* amorphous TiO2 film surface with an areal OH density of 4.1/nm², H2O adsorbed on a full inhibitor layer of 3-hexyne (bound by hexyne + H* → C6H11*; 2.7 per nm²), 1.46 nm² periodic slab model: r²SCAN+rVV10 (remark: one patch of a glass that a learned potential made) minimum interatomic distance between O of the adsorbed molecule and Ti of the substrate surface 2.21 angstrom, sum of the Bader net atomic charges over the adsorbed molecule 0.01 e
* bare TiN(100), RuO4 adsorbed on a full inhibitor layer of trimethoxy(propyl)silane (bound by Si(nPr)(OMe)3 → SiC5H13O2* + CH3O*; 1.7 per nm²), 1.78 nm² cell: r²SCAN+rVV10 minimum interatomic distance between O of the adsorbed molecule and Ti of the substrate surface 1.79 angstrom, h(Ru) of the precursor above the uppermost heavy atom of the unperturbed layer -0.6 angstrom, sum of the Bader net atomic charges over the adsorbed molecule -1.40 e